DFT results

compound, case, theory, remark, result
"pair of In2S3 monolayers isostructural with α-In2Se3 and stacked as AbBcA (lower, fourfold side down) and BaCcB (upper, fourfold side up)", "biaxial strain ε = +4%, site order: bottom to top, uppercase = anion", LDA, not checked against measurements, van der Waals gap (distance between facing atomic planes) 2.646 Å; electrostatic potential jump from the vacuum below to the vacuum above -4.7 mV; interlayer C-mode frequency (rigid-layer approximation) 19.2 1/cm; rigid-layer LBM frequency 29.0 1/cm; atom-averaged electrostatic potential of the upper layer minus that of the lower layer -3.1 mV
bilayer of HfSSe (Se-Hf-S from the bottom) on HfSSe (S-Hf-Se from the bottom) in AbC AcB stacking, "stacking written from the bottom layer up, anion sites capitalized", optB86b-vdW, not checked against measurements; sensitive to the choice of valence shells, van der Waals gap (distance between facing atomic planes) 3.123 Å